Simulation summary

r2SCAN+rVV10 gives hexagonal P4O10 (R3c) an enthalpy of formation of -2.1 eV/atom. Measurements on P4O10 (R3c) find a formation enthalpy of -360 kcal/mol for P2O5 (M form, 291 K, from white P, combustion calorimetry).
DFT-r2SCAN predicts that TiPtCu (#107) has a cell volume per atom of 14 Å³/atom.
DFT-r2SCAN predicts that Sr5CoP4 (P-1) has a calculated bandgap energy of 0.0 eV.
r2SCAN+U gives Hf2TiO5 (#63) (remark: the magnetic order is undecided) a largest local moment of 1.30 Bohr magnetons, a μ0M of 0.21 T and an energy of the lowest non-ferromagnetic order relative to the ferromagnetic state of 0.0 meV per magnetic atom.
DFT-r2SCAN gives La2SiO4 (#166) a magnetic moment of 0.0 μB/atom.
r2SCAN+rVV10 predicts that B3N3I2 (#8) has a cell volume per atom of 17 Å³/atom.
DFT-HSE06 gives Na2Ba2Sr5Si16 (#1) a calculated Eg^dir of 1.44 eV and a calculated fundamental gap including spin–orbit effects of 1.27 eV.
r2SCAN+rVV10 gives HgSn8 (#166) a cell volume per atom of 36 Å³/atom.
DD-RSH-CAM with spin-orbit coupling gives BaTe2O7 (Cmcm) a calculated DD-RSH-CAM Eg(min. direct) − Eg(fundamental) of 0.02 eV.
DFT-r2SCAN gives the (1 1 2) NbFeGe surface (#62) a surface energy of 1.9 J/m^2.
DFT-r2SCAN predicts that GeTaO4 (#15) has a cell volume per atom of 12 Å³/atom.
a fit to the RPA's screening (on r2SCAN's bands) gives Mg3Al3N5 (#1) a screening wavenumber of 1.33 Å⁻¹.
DFT-r2SCAN gives CuMoO3 (P21/m) an enthalpy of formation of -1.6 eV/atom.
DFT-r2SCAN gives Hf10Rh4Zn (I4/mmm) a cell volume per atom of 19 Å³/atom.
DFT-r2SCAN predicts that the (1 1 2) Mn4Rh3Pt surface (#123) has a surface energy of 2.0 J/m^2.
DFT-r2SCAN predicts that W4Ge3 (#123) has an enthalpy of formation of 0.1 eV/atom.